{"compound": "zinc-blende gallium monoarsenide", "space_group": "F4̄3m", "system": "W in an interstitial position, spin state with total moment 1 μB for defect charge +1 and 0 μB for defect charge 0", "method": "r2SCAN + one-dimensional multiphonon theory with HSE06 coupling", "remark": "from an extrapolated curve; other routes probably dominate; such values missed their lab check badly, and real capture can be far faster", "hole capture cross section by direct multiphonon emission at 300 K for the defect in charge state 0 [cm²]": 5.7e-23}